Nb3AgO8 in No. 14 / r²SCAN / formation enthalpy -2.56 eV/atom
InSmS3 in No. 26 / HSE06 / formation enthalpy -1.50 eV/atom